Calculated properties

Q: What does ωB97M-V/SMD//B3LYP-D4 give for TS2 of Si–Ge bond oxidation by HO2⁻(aq), SiH2(GeH3)–GeH3 model cluster of SiGe (4 further explicit waters, etchant at 1 mol/L, multistep oxidation; at this point: Ge-O forms, Si-Ge breaks, O-O breaks and H transfer)?
A: The Si(central)–Ge(leaving) Wiberg index is 0.55, the intrinsic atomic orbital (IAO) charge on the Si center is 0.67 e and the charge of the departing Ge atom in the intrinsic atomic orbital basis is 0.04 e.

Task: estimate the ωB97M-V/SMD//B3LYP-D4 result for Si(GeH3)2(OH)-GeH3 + OH⁻ + N(CH3)4⁺ in water, first intermediate of Si-Ge bond cleavage (cluster model of SiGe) (3 further explicit waters, etchant at 1 mol/L, its parts already together, associative path; at this point: adduct).
Answer: Si(central)–Ge(leaving) Wiberg index 0.89, intrinsic atomic orbital (IAO) charge on the Si center 0.91 e and charge of the departing Ge atom in the intrinsic atomic orbital basis 0.12 e

Task: estimate the ωB97M-V/SMD//B3LYP-D4 result for the transition state in the aqueous oxidation of the Si-Ge bond of SiH2(GeH3)-GeH3 (a cluster model of SiGe) by Cl2 (3 further explicit waters, etchant at 1 mol/L, one-step oxidation; at this point: Si-Cl forms, Ge-Cl forms, Si-Ge breaks and Cl-Cl breaks).
Answer: Si(central)–Ge(leaving) Wiberg index 0.71, intrinsic atomic orbital (IAO) charge on the Si center 0.30 e, charge of the departing Ge atom in the intrinsic atomic orbital basis 0.34 e and Si-Cl WBO (bond being formed) 0.27